Crystal & Space group & System & Theory & Remark & Result \\
\hline
Si$_2$Zr & Cmcm & vacancy-mediated indium diffusion, replacing Si, paired with a vacancy on the Si sublattice, axis lengths c < a < b & DFT-r2SCAN & - & QTAIM (Bader) net atomic charge of In at the saddle point -0.09 e; In magnetic moment at the saddle point 0 Bohr magnetons; relaxation volume ΔV$_{rel}$ at the transition state 6.4 Å^3; minimum In-Si distance at the transition state 2.69 Å; minimum In-Zr distance at the transition state 2.88 Å \\
InP & - & indium-site magnesium adjacent to antisite phosphorus on the indium sublattice, charge +1, atom: In with 4 P at 2.54 to 2.67 Å, 4.1 Å from the defect & DFT-r2SCAN & - & ground-state partial charge on indium from Bader analysis 0.82 e; defect-induced change in the Bader charge on indium 0.00 e \\
In_i in amorphous TaC & - & atom relaxed after insertion at the largest voids, unweighted mean over sites & DFT-r2SCAN & a learned potential made the glass & atoms-in-molecules (AIM) charge on In at the saddle of the easiest diffusion jump 0.42 e; volume of the Bader basin of In at the easiest hop's saddle 17.8 Å^3; m_In at the transition state (TS) of the lowest-barrier hop 0 Bohr magnetons; d$_{min}$(In–X), X = any atom, at the lowest-energy-barrier saddle point 2.18 Å \\
hydroxylated bixbyite In2O3(111), with 3.4 bridging OH per nm² & - & In atom (in C2H6InO; bonded to O and C, and to 2 O of the surface) of the adsorbed product of the step O-InMe2* + H2O2 → O-InMe(OMe)* + H2O (earlier: InMe3 binds at O-H and loses Me as CH4), coverage 0.56 per nm² & r²SCAN on r²SCAN+rVV10 geometries & the product may have lower forms & initial-state Bader charge of In (no core hole) 1.60 e; Q$_{Bader}$ of In (final state, incl. core-hole charge) 2.02 e; Bader electrons gained by the adsorbate upon core-hole creation (overestimates the charge transfer) 0.28 \\
GaN & - & gallium-site indium adjacent to fluorine in an interstitial position, charge -1, atom: In with 4 N at 2.12 to 2.13 Å and 1 F at 2.48 Å, part of the defect & DFT-r2SCAN & - & ground-state partial charge on indium from Bader analysis 1.57 e \\
CZr & Fm$\bar{3}$m & $\mathrm{In_{i}}$ migration & DFT-r2SCAN & - & QTAIM (Bader) net atomic charge of In at the saddle point 0.62 e; In magnetic moment at the saddle point 0 Bohr magnetons; relaxation volume ΔV$_{rel}$ at the transition state 29.3 Å^3; minimum In-C distance at the transition state 2.00 Å; minimum In-Zr distance at the transition state 2.36 Å \\
MoSi$_2$ & I4/mmm & (001) cleavage through a layer of substitutional In on Si sites, C11b structure, 2.44 In per nm² or 1 per 4 primitive cells of the plane, charge-neutral cell, cleaved between atomic planes 1.33 Å apart, Si-terminated on both sides, In at the relaxed surface after cleavage & DFT-r2SCAN & - & Bader charge on In 0.28 e; minimum In-Mo distance 3.224 Å; height of indium relative to the outermost substrate atom 1.03 Å \\
In substituted at the W position in non-crystalline W$_{39}$Si$_{23}$N$_{38}$ & - & sample mean, one value per site & DFT-r2SCAN & a learned potential made the glass & Bader charge of In 0.69 e; atomic volume of In from Bader analysis 15.9 Å^3; magnetic moment on In 0 Bohr magnetons; minimum interatomic distance to In 2.28 Å \\